Task: estimate the ωB97M-V/SMD//B3LYP-D4 with 12 explicit outer waters result for the aqueous species Zn(NH₃)₄²⁺ (T-4 geometry, singlet spin state).
Answer: total outer-water charge (IAO) 0.25 e

Task: estimate the transition-state theory on rev-vdW-DF2//r2SCAN+rVV10 result for the reaction As (adatom) + Sb (top layer) → As (top layer) + Sb (adatom) (an adatom's exchange into the top layer) on clean GaSb(110) (1.58 nm² cell) (remark: not checked against measurements; a lower path may exist).
Answer: log10 of the rate coefficient for crossing the barrier, in s⁻¹, at 400 °C 8.2, log10 of the rate coefficient for crossing the barrier, in s⁻¹, at 550 °C 8.9 and log10 of the rate coefficient for crossing the barrier, in s⁻¹, at 700 °C 9.4

Task: estimate the a collision-limit estimate on r2SCAN-D4//PBE0-D3(BJ) result for the gas-phase reaction WF5Cl → WF5 + Cl (remark: not checked against measurements).
Answer: log10 of an upper bound on the high-pressure rate constant in s⁻¹ at 200 °C -21.5, log10 of an upper bound on the high-pressure rate constant in s⁻¹ at 300 °C -14.7 and log10 of an upper bound on the high-pressure rate constant in s⁻¹ at 400 °C -9.8

Q: What does r2SCAN+rVV10 give for polar orthorhombic (Pca21) ZrO2 with Al on 6.25% of the cation sites and compensating vacancies on 1.56% of the O sites ((001) film at 0% biaxial strain, one quasi-random Zr30Al2O63 cell, lowest unconstrained path found for polarization reversal in 32 formula units) (remark: not checked against measurements)?
A: The ferroelectric switching barrier is 20.8 meV per formula unit.